First-principles data

optB88-vdW//r2SCAN+rVV10 predicts that the reaction O-[C4H12NSi]* + Hf(NO3)4 → O-Hf(NO3)3* + [C4H12NSi]NO3 at a full inhibitor layer of bis(dimethylamino)dimethylsilane (bound by SiMe2(NMe2)2 + H* → SiC4H12N* + C2H7N; 1.7 per nm²) on amorphous HfO2 with 6.7 OH per nm² (1.19 nm² cell) (remark: not checked against measurements; an unconfirmed saddle; one patch of a glass that a learned potential made) has a transition-state energy (relative to the separated reactants) of 1.06 eV and an activation barrier (from the adsorbed state) of 1.86 eV.

transition-state theory on optB88-vdW//r2SCAN+rVV10 gives the reaction Hf(NMe2)4 → Hf(NMe2)3* + NMe2* (Hf(NMe2)4 = tetrakis(dimethylamido)hafnium) at a full inhibitor layer of imidazole (bound by imidazole → C3H3N2* + ½ H2; 6.1 per nm²), less one molecule per cell, on clean (110) surface of tungsten (1.48 nm² periodic slab, gas held at 10 Pa) (remark: not checked against measurements; the inhibitors move aside, over an unknown barrier; the product can fall back, so it assumes a further step that takes 1 s; with estimated vibrations) a log10 of the net rate per site in s⁻¹, ignoring competing reactions (150 °C) of -36.7, a log10 of the net rate per site in s⁻¹, ignoring competing reactions (250 °C) of -33.5 and a log10 of the net rate per site in s⁻¹, ignoring competing reactions (350 °C) of -31.2.

transition-state theory on rev-vdW-DF2//r2SCAN+rVV10 predicts that the reaction [C6H6N]* + Ru(EtCp)(NC4H4) → EtCp* + [C6H6N]Ru(NC4H4) (Ru(EtCp)(NC4H4) = (ethylcyclopentadienyl)(pyrrolyl)ruthenium) at a full inhibitor layer of aniline (bound by aniline → C6H6N* + ½ H2; 5.4 per nm²) on clean (111) surface of copper (1.48 nm² periodic slab, gas held at 10 Pa) (remark: not checked against measurements; a higher saddle may lie on the way; a surface atom is drawn up, over an unknown barrier; no saddle was found; the products lie above the transition state; with estimated vibrations) has a log10 of the reaction probability per collision (250 °C) of -40.2.

rev-vdW-DF2//r2SCAN+rVV10 predicts that the reaction MoCl5 → MoCl4* + Cl* at a full inhibitor layer of aniline (bound by aniline + OH* → C6H6N* + H2O; 3.8 per nm²), less one molecule per cell, on disordered RuO2 layer on Ru(0001), with 3.8 OH per nm² (a model of ruthenium's native oxide) (1.57 nm² cell) (remark: not checked against measurements; from a constrained structure, not a true saddle; its electronic state is in doubt; one patch of a glass that a learned potential made) has a transition-state energy (relative to the separated reactants) of -1.92 eV and a shift of the transition-state energy by the inhibitor (inhibited less uninhibited surface, each at its best site) of -0.17 eV.

rev-vdW-DF2//r2SCAN+rVV10 gives the reaction N-H* + MoF6 → N-MoF5* + HF on θ-TaN(0001), with a full layer of NH in the places of the next N (0.89 nm² cell) (remark: not checked against measurements; its electronic state is in doubt) a reaction energy (from the separated reactants to the adsorbed products) of -0.94 eV, a reaction energy (from the separated reactants to the separated products) of -0.84 eV and a desorption energy of the gaseous product of 0.10 eV.

transition-state theory on optB88-vdW//r2SCAN+rVV10 predicts that the reaction [C8H18O3P]* + Mo(CO)6 → [C8H18O3P]Mo(CO)5* + CO at a full inhibitor layer of octylphosphonic acid (bound by OctPO3H2 + NH2* → PC8H18O3* + NH3; 4.3 per nm²), less one molecule per cell, on amorphous Si3N4 with 4.3 NH2 and 4.3 NH per nm² (1.16 nm² cell, gas at 10 Pa) (remark: not checked against measurements; its edge-sharing tetrahedra may be unusually reactive; one patch of a glass that a learned potential made; the reference layer relaxed to a lower form; the slab has a lower form; with estimated vibrations) has a Arrhenius activation energy of the reaction from the adsorbed state (250 °C) of 1.91 eV, a log10 of the rate constant of the reaction from the adsorbed state in s⁻¹ (250 °C) of -6.2, a log10 of the reverse rate constant in s⁻¹ (250 °C) of 6.0 and a log10 of the reaction probability per collision (250 °C) of -17.3.

transition-state theory on r2SCAN+rVV10 predicts that the reaction [C4H9S]* + HfCp2Me2 → Me* + [C4H9S]Hf(C5H5)2Me (HfCp2Me2 = bis(cyclopentadienyl)dimethylhafnium) at a full inhibitor layer of butanethiol (bound by BuSH → C4H9S* + ½ H2; 5.7 per nm²) on bare Ru(0001) (1.57 nm² cell, gas at 10 Pa) (remark: not checked against measurements; an inhibitor lifts off the surface, over an unknown barrier; from a constrained structure, not a true saddle; with estimated vibrations) has a log10 of the prefactor of the reaction from the adsorbed state in s⁻¹ (250 °C) of 10.6 and a log10 of the rate constant of the reaction from the adsorbed state in s⁻¹ (250 °C) of -51.2.

HSE06-D3(BJ)//r2SCAN+rVV10 predicts that the reaction MoCl5 → MoCl4* + Cl* at a full inhibitor layer of bis(dimethylamino)dimethylsilane (bound by SiMe2(NMe2)2 + H* → SiC4H12N* + C2H7N; 2.0 per nm²), less one molecule per cell, on a-MoO3 with 4.1 OH/nm² (Mo native oxide model) (supercell area of 1.46 nm²) (remark: not checked against measurements; its electronic state is in doubt; one patch of a glass that a learned potential made; the reference layer relaxed to a lower form; the top may be a constrained point on the way into the layer) has a transition-state energy (relative to the separated reactants) of -0.43 eV, an activation barrier (from the adsorbed state) of 1.00 eV and a shift of the transition-state energy by the inhibitor (inhibited less uninhibited surface, each at its best site) of -0.01 eV.

transition-state theory on r2SCAN+rVV10 predicts that the reaction GaMe3 → GaMe2* + Me* (GaMe3 = trimethylgallium) at a full inhibitor layer of aniline (bound by aniline → C6H6N* + ½ H2; 4.5 per nm²) on TiN(100) (clean surface) (1.78 nm² periodic slab, gas held at 10 Pa) (remark: not checked against measurements; from a constrained structure, not a true saddle; the product can fall back, so it assumes a further step that takes 1 s; with estimated vibrations) has a log10 of the net rate per site in s⁻¹, ignoring competing reactions (150 °C) of -27.6, a log10 of the net rate per site in s⁻¹, ignoring competing reactions (250 °C) of -25.2 and a log10 of the net rate per site in s⁻¹, ignoring competing reactions (350 °C) of -23.6.

r2SCAN+rVV10 gives the reaction Cl* + Hf(MeCp)2Me(OMe) → Me* + Hf(MeCp)2Cl(OMe) (Hf(MeCp)2Me(OMe) = methoxo(methyl)bis(methylcyclopentadienyl)hafnium) on α-cristobalite SiO2(101) with 4.9 Cl per nm² (1.63 nm² cell) a length of the new C-Si bond in the product of 1.83 Å.

transition-state theory on rev-vdW-DF2//r2SCAN+rVV10 gives the reaction Ge-H* + Ru(EtCp)2 → Ge-Ru(EtCp)* + EtCpH (Ru(EtCp)2 = bis(ethylcyclopentadienyl)ruthenium) on OH/H-terminated Si0.5Ge0.5(100) (Si-OH and Ge-H on every dimer, alternating from side to side along the row) (1.22 nm² periodic slab, gas held at 10 Pa) (remark: this method missed its lab check on sticking probabilities; a lower path may exist; crowded by its periodic images; one random arrangement of the alloy) a log10 of the net rate per site in s⁻¹, ignoring competing reactions (150 °C) of -14.4, a log10 of the net rate per site in s⁻¹, ignoring competing reactions (250 °C) of -11.8, a log10 of the net rate per site in s⁻¹, ignoring competing reactions (350 °C) of -10.0 and a log10 of the net rate per site in s⁻¹, ignoring competing reactions (450 °C) of -8.7.

transition-state theory on r2SCAN+rVV10 gives (dimethylamino)trimethylsilane adsorbed on clean (111) surface of rhodium (supercell area of 0.99 nm²) (remark: r2SCAN+rVV10's magnetism here may be an artefact) a Arrhenius activation energy of molecular desorption (250 °C) of 1.49 eV, a log10 of the prefactor of molecular desorption in s⁻¹ (250 °C) of 18.8, a log10 of the rate constant of molecular desorption in s⁻¹ (150 °C) of 1.1, a log10 of the rate constant of molecular desorption in s⁻¹ (250 °C) of 4.5, a log10 of the rate constant of molecular desorption in s⁻¹ (350 °C) of 6.8 and a log10 of the rate constant of molecular desorption in s⁻¹ (450 °C) of 8.4.

transition-state theory on optB88-vdW//r2SCAN+rVV10 predicts that the reaction Mo(CO)6 → Mo(CO)5* + CO on (2×1)-reconstructed Si(100) with each dimer capped by one NH2 and one H (NH2 groups all on the same side of the row) (1.18 nm² periodic slab, gas held at 10 Pa) (remark: r2SCAN+rVV10 missed its lab check on sticking probabilities) has a Arrhenius activation energy of the reaction from the adsorbed state (250 °C) of 1.31 eV, a log10 of the rate constant of the reaction from the adsorbed state in s⁻¹ (250 °C) of 0.4, a log10 of the reverse rate constant in s⁻¹ (250 °C) of 5.2 and a log10 of the reaction probability per collision (250 °C) of -11.7.

r2SCAN+rVV10 predicts that the reaction MoO2Br* + H2 → MoHO2* + HBr on amorphous Al2O3 with 7.2 OH per nm², carrying the product of O-H* + MoO2Br2 → O-MoO2Br* + HBr (supercell area of 1.11 nm²) (remark: one patch of a glass that a learned potential made; the slab has a lower form) has a length of the new Mo-H bond in the product of 1.72 Å.

transition-state theory on r2SCAN+rVV10 gives HfCl4 adsorbed on a full inhibitor layer of aniline (bound by aniline → C6H6N* + ½ H2; 4.3 per nm²), less one molecule per cell, on bare NiAl(110) (0.92 nm² cell) (remark: not checked against measurements; with estimated vibrations) a log10 of the prefactor of molecular desorption in s⁻¹ (250 °C) of 17.1, a log10 of the rate constant of molecular desorption in s⁻¹ (250 °C) of 11.6 and a log10 of the rate constant of molecular desorption in s⁻¹ (350 °C) of 12.5.

optB88-vdW//r2SCAN+rVV10 gives H2 adsorbed on amorphous WO3 with 4.1 OH per nm² (a model of tungsten's native oxide), carrying the product of O-H* + Ru(dmbd)(CO)3 → O-Ru(CO)3(dmbd·H)* (supercell area of 1.46 nm²) (remark: not checked against measurements; one patch of a glass that a learned potential made) a molecular adsorption energy (negative if bound) of -0.16 eV.